Calculated properties

## a-InZnO (In:Zn = 1:3), Zn atom (bonded to 3 O; to 4 O without the defect; 1.87 Å from the defect) at an O vacancy (charge 0; the missing O was bonded to 4 Zn; nearest metals Zn at 1.6 Å, Zn at 1.8 Å, Zn at 1.9 Å, Zn at 2.1 Å and Zn at 3.5 Å)
r²SCAN results
remark: such values missed their lab check; a learned potential made the glass
quadrupole coupling C_Q of ⁶⁷Zn: 15.6 MHz
field-gradient asymmetry η: 0.68

## thermal ALD of CuAl2 on Al/Cu-terminated θ-CuAl2(101) from Cu(acac)2, then Al(CH3)3, then H2, doses: 10 Pa for 2 s then 100 Pa for 10 s then 100 Pa for 10 s, with 5 s purges, acac: acetylacetonate
a mean-field microkinetic model on r2SCAN+rVV10//rev-vdW-DF2 (worse than guessing on published processes) results
remark: this model missed its lab check; growth from the precursor alone may be false; the precursor already loosens a ligand as it lands; the model has no sink for the precursor's carbon, so any that stays limits growth; saturation is unsure, as dense layers rebuild the surface; no growth of CuAl2, with solid C favoured; that may be false, as this functional puts deposition too far uphill; the co-reactant alone keeps depositing its own metal; not yet steady
net Al growth per cycle (200 °C): 0.00 atoms/nm²
net Cu growth per cycle (200 °C): 0.013 atoms/nm²

## HfO2(001) (monoclinic, aminated, 3.8 bridging NH2 + 3.8 bridging OH per nm²), surface Hf atom (bonded to 5 O and N, and to Cl of the adsorbate; 1.2 Å below the adsorbate-free surface's top heavy atom) beside intact adsorbed MoO2Cl2, at a coverage of 0.95/nm²
PBEsol ΔSCF on r2SCAN+rVV10 geometries results
remark: its lab check passed, but had no case like this; the surface is metastable, as it has a lower form; less sure for a transition metal in a compound
core-level Hf 4f7/2 binding-energy shift (relative to the substrate's own line): 0.02 eV

## HfZrO4 (Pc), Mg on Hf's site next to Ti on Hf's site, polar orthorhombic phase, Hf and Zr in alternate (001) planes, charge -1, spin 1/2, about C1 symmetry, nucleus: Mg with 6 O at 2.08 to 2.34 Å, part of the defect, 2.1 Å from the atom with the most spin
DD-PBE0 on HSE06 geometries results
remark: this charge is never the stable one; the isotropic part lacks core polarization
isotropic ²⁵Mg hyperfine coupling a: 2.80 MHz
axial ²⁵Mg hyperfine coupling b (A∥ = a + 2b): -0.25 MHz

## hydrogen-passivated Si(100)-2×1 surface with a single H on every dimer atom, O atom (in C5H12CuNO; bonded to C and Cu) of the adsorbed product of the step Si-H* + Cu(dmap)2 → Si-Cu(dmap)* + Hdmap (dmap = 1-dimethylamino-2-propoxo), at a coverage of 0.85/nm²
r2SCAN on r2SCAN+rVV10 geometries results
remark: the product may have lower forms
Bader charge of O (ground state): -1.16 e
Bader charge of O (with the core hole, counting its charge): -0.70 e
adsorbate's gain of Bader electrons with the core hole (which overstates the charge transfer): 0.32

## hydroxylated α-Al2O3(0001) surface with 15.3 bridging OH groups per nm², Si atom (in a molecule with no bond to the surface; bonded to 2 H and 2 N) of intact adsorbed SiH2(NEt2)2, at a coverage of 0.73/nm²
PBEsol ΔSCF on r2SCAN+rVV10 geometries results
remark: its lab check passed, but had no case like this
core-level Si 2p3/2 binding energy (from the vacuum level of the adsorbate-free surface, calibrated to one measured line): 105.25 eV

## 4H-SiC, F_C–B_Si center, 4H polytype, charge +1, spin 1/2, on the hexagonal site of Si and the quasi-cubic site of C, about C1 symmetry, nucleus: Si with 4 C at 1.88 to 1.89 Å, 2.89 Å from the atom with the most spin
HSE06 results
remark: this charge is never the stable one; the isotropic part lacks core polarization
principal ²⁹Si hyperfine value (smallest in size): -29.1 MHz
principal ²⁹Si hyperfine value (middle in size): -30.4 MHz
principal ²⁹Si hyperfine value (largest in size): -34.9 MHz

## non-crystalline In–Ga–Zn oxide with [In]:[Ga]:[Zn] = 1:4:1, O atom (neighbours Ga at 1.84 Å (which has 4 O), Ga at 1.87 Å (4 O), Ga at 1.88 Å (4 O); 2.55 Å from the defect) at an O vacancy (charge 0; the missing O was bonded to 3 Ga; nearest metals Ga at 1.4 Å, Ga at 1.7 Å, Ga at 2.4 Å, Ga at 3.5 Å and In at 3.6 Å), 1 eV broadening applied, energy calibrant: measured ZnO peak
r2SCAN with half a core hole results
remark: such values missed their lab check; a learned potential made the glass
onset of the O K-edge absorption (where the cross-section reaches 0.25 Mb): 533.36 eV
centroid of the O K-edge absorption (over 528 to 548 eV): 539.27 eV
peak energy of the O K-edge absorption (the only peak): 538.8 eV

## a shorted capacitor of wurtzite AlN (0001) between Ti-ended TiN(111) electrodes, 8 cation planes thick, rock-salt TiN strained to fit the film, abrupt single-domain model, with 1/3 N added for each outermost cation at its top interface, polarized away from the top interface
r2SCAN+rVV10 results
remark: not checked against measurements; sensitive to spin in the reference capacitor
shift of the top interface's electron barrier from the stoichiometric interface's: 0.84 eV

## W (Im-3m, #229), substitutional Au on the W site at the 1/2⟨111⟩ edge dislocation, b = 1/2⟨111⟩, line direction ⟨112⟩, slip plane (110), defect spacing of 7.7 Å along the line
PBEsol results
distance from Au to its nearest atom (in the bulk): 2.78 Å
Löwdin charge of Au (in the bulk): 0.66 e

## TiN(001)/a-HfO2/TiN(001) stack, added Ti atom (bonded to 5 O at 1.88 to 2.17 Å and 1 N at 2.05 Å; 2.1 Å into the amorphous HfO2 from the electrode's outer plane) at Ti on Hf's site (2.1 Å into the amorphous HfO2 from the electrode's outer plane) in a stack
r2SCAN ΔSCF results
remark: atoms' shifts narrowly missed their lab check; one small model of the interface; the stack has a lower, rebuilt form; a final state screened by an electron from the metal, up to 1 eV under the poorly screened one
core-level Ti 2p3/2 binding energy (from the Fermi level, calibrated to one measured line): 455.89 eV
core-level Ti 2p binding-energy shift (relative to the mean line inside the electrode without the defect): 0.71 eV

## gas-phase dissociative electron attachment e⁻ + CoCp(CO)(NCMe) → CoCp(NCMe)⁻ + CO, NCMe: acetonitrile
ωB97M-V//ωB97X-D3(BJ) results
remark: not checked against measurements; a ground state's spin is unsure
thermochemical threshold energy at 0 K: -0.07 eV

## amorphous Ga-Zn oxide (Ga:Zn = 5:1), O atom (neighbours Ga at 1.80 Å (which has 4 O), Ga at 1.86 Å (6 O), Ga at 2.33 Å (5 O); 3.69 Å from the defect) at an O vacancy (charge 0; the missing O was bonded to 3 Ga; nearest metals Ga at 1.3 Å, Ga at 1.4 Å, Ga at 3.0 Å, Ga at 3.2 Å and Ga at 3.5 Å)
r²SCAN results
remark: not checked against measurements; a learned potential made the glass; includes a lasting rearrangement of the glass; with the core hole its sign may differ
initial-state O 1s binding-energy shift (relative to its element's mean in the defect-free film): -1.07 eV
initial-state O 1s binding-energy shift (relative to the same atom without the defect): -1.09 eV

## zinc-blende InP (F-43m), interstitial Ni, charge +1, 1 unpaired electron, no free-carrier scattering
r2SCAN + T-matrix and Boltzmann transport results
remark: this method missed its lab check on dopants that give free carriers; the defect's scattering is probably a little low; leaves out scattering by the defect's spin or reorientation
lattice thermal conductivity at 300 K (1e17 defects/cm³): 64.0 W/(m K)
lattice thermal conductivity at 300 K (1e18 defects/cm³): 62.0 W/(m K)
lattice thermal conductivity at 300 K (1e19 defects/cm³): 49.4 W/(m K)
lattice thermal conductivity at 300 K (1e20 defects/cm³): 25.4 W/(m K)
lattice thermal conductivity at 300 K (1e21 defects/cm³): 11.6 W/(m K)

## reaction Ru(tmm)(CO)3* → Ru(CO)3* + tmm* on Ru(10-15) precovered with 8.9 NH per nm², 1.69 nm² cell, tmm: trimethylenemethane
harmonic transition-state theory on RPBE//rev-vdW-DF2 results
remark: no saddle, as the path falls straight to the products; may be too fast, as any rise to the separated fragments isn't counted; the reactant is unbound in this method, so this means little
log10 of the forward rate constant in s⁻¹ (200 °C): 12.2
log10 of the forward rate constant in s⁻¹ (300 °C): 12.4
log10 of the forward rate constant in s⁻¹ (400 °C): 12.4

## the aqueous oxidation of the Si-B bond of SiH2(OH)-BH3⁻ (a cluster model of boron-doped silicon) by H2O2 with NH3, 3 further explicit waters, etchant at 1 mol/L, its parts already together, one-step oxidation
PBE0-D3(BJ)/SMD//B3LYP-D4 results
remark: this method missed its lab check
Gibbs energy barrier at 25 °C (largest rise from the reactants or any minimum reached first): 100.5 kJ/mol
log10 of the Eyring rate per bond in s⁻¹ (25 °C, 1 mol/L of preassociated etchant): -4.8

## [PtCl2(OH)2]²⁻(aq), square planar, spin multiplicity 1
B3LYP-D4/C-PCM with no outer waters results
bond length from Pt to Cl: 2.367 Å
bond length from Pt to hydroxide: 2.037 Å

## non-crystalline In–Ga–Zn oxide with [In]:[Ga]:[Zn] = 3:1:1, O atom (of a hydroxyl; neighbours In at 2.10 Å (which has 6 O), In at 2.11 Å (5 O), In at 2.25 Å (6 O); H at 0.991 Å; 0.99 Å from the defect) at interstitial H (charge +1; as a hydroxyl; nearest metals In at 2.3 Å, In at 2.6 Å, In at 2.7 Å, In at 2.9 Å and In at 3.3 Å)
LAK on r2SCAN geometries results
remark: such values missed their lab check; a learned potential made the glass; includes a lasting rearrangement of the glass
quadrupole coupling C_Q of ¹⁷O: -5.11 MHz
field-gradient asymmetry η: 0.26

## Rh–CH2CHCH2 bond cleavage in adsorbed Rh(CH2CHCH2), giving Rh* + CH2CHCH2*, on Rh(100)
RPBE//rev-vdW-DF2 results
remark: an earlier saddle may be higher
activation barrier from the adsorbed reactant: 0.35 eV

## antiparallel bilayer of CdI2-type PbCl2 midway between AbC AcB and AbC BaC stacking, bottom-up stacking notation, uppercase anions
HSE06-D3(BJ) on r2SCAN+rVV10 geometries results
remark: not checked against measurements; sensitive to the layer spacing, which this method didn't relax
energy relative to AbC AcB stacking: 33.15 meV per unit cell

## V_Ge near the interface of HfO2/SiO2 on Si0.75Ge0.25(001) strained to Si, 1.7 Å deep in Si0.75Ge0.25 at the lower interface 4, Si0.75Ge0.25(001)/SiO2, 4 Si neighbours
HSE06 results
remark: one site in one model; one charge is only metastable; includes a wider rearrangement of the stack; the defect moves or rebonds away from this site; this method missed its lab check; includes rebonding
vertical level above valence band of Si0.75Ge0.25 (charge -1 to 0): 0.83 eV
relaxation energy after the vertical transition (charge -1 to 0): 0.45 eV
mass-weighted displacement ΔQ between the charge states (0/-1): 3.8 amu^½ Å

## atomic H on CoSi2(111), Si termination, precovered by 6.1 H per nm², simulation cell of 1.49 nm² in the surface plane
RPBE//rev-vdW-DF2 results
remark: the same calculation in rev-vdW-DF2 missed its lab check on clean surfaces; the clean surface's cell may differ in width
change in adsorption energy from the clean surface (positive if weaker): 0.10 eV

## Y-doped monoclinic HfO2 (P21/c) with Y on 12.5% of cation sites and charge-compensating vacancies on 3.12% of O sites, +2% biaxial strain relative to the polar phase's (001) plane, lowest-energy orientation for this phase, one Hf28Y4O62 SQS cell
PBEsol results
remark: not checked against measurements
shortest edge of the pseudocubic cell: 5.154 Å
middle edge of the pseudocubic cell: 5.156 Å
longest edge of the pseudocubic cell: 5.344 Å

## (Li, F)-codoped rock-salt MgO (2 Li replacing Mg, 2 F replacing O, 16 formula units), lowest arrangement found, stress-free, space group Fmmm
r2SCAN+rVV10 results
remark: not checked against measurements
share of O in the valence band edge: 0.97
share of Mg in the conduction band edge: 0.45
share of O in the conduction band edge: 0.43
share of F in the conduction band edge: 0.06
share of Li in the conduction band edge: 0.06